| formula | symmetry | case | functional | result |
|---|---|---|---|---|
| (131)-oriented Cd2 Na3 O6 Sb1 surface | C2/m | - | r2SCAN meta-GGA | valence band maximum below the vacuum level 5.0 eV |
| InGa2Sb2As | Cmc21 | - | r2SCAN+rVV10 | net magnetization 0.0 Bohr magnetons per atom |
| Na3Ge3TaSi2O14 | P1 | (010) surface | r2SCAN meta-GGA | γ_surf 1.1 J m-2 |
| Ba1 Ge1 O1 Ru1 Zr1 | P4/nmm | - | r2SCAN meta-GGA | mean atomic volume 19 Å^3/atom |